Calculated properties

r2SCAN predicts that NdNi₂Si₂ (I4/mmm, no. 139) has a modulus of rigidity (G) of 75.2 GPa and an E of 191 GPa. r2SCAN predicts that VMoN₂ (P6₃/mmc, no. 194) has a maximum local magnetic moment of 1.23 μ_B, a Js of 0.00 T, a modulus of the electron spin polarization P(EF) of 0.0 % and a lowest energy among non-FM spin configurations, referenced to FM of -107 meV per magnetic atom.